We ran PBEsol on Ti3WCoAl5 [P4mm] and found that its electronic density of states near the Fermi level (within about 0.2 eV) is 0.731 states/eV per atom.
We ran PBEsol on Co3Ni [P-6m2] (+0.5% biaxial strain in the (0001) plane) and found that its electronic density of states near the Fermi level (within about 0.2 eV) is 0.970 states/eV per atom, its Fermi velocity averaged over the Fermi surface is 3.028 10⁵ m/s, its spin polarization ratio near the Fermi energy is -67.48 % and its maximum local spin moment is 1.692 μB.
We ran HSE12s on Rh3IrAl4 [P4/mmm] (at 2.5 GPa) and found that its electronic density of states near the Fermi level (within about 0.2 eV) is 0.161 states/eV per atom.
We ran LDA on Ba4Mg3Zn [P4/mmm] (+2.4% biaxial strain in the (001) plane, other dimensions held) and found that its electronic density of states near the Fermi level (within about 0.2 eV) is 0.827 states/eV per atom, its E(ε) − E(0) is 5.970 meV/atom and its average of the two in-plane principal stresses (tension taken as positive) is 1.033 GPa.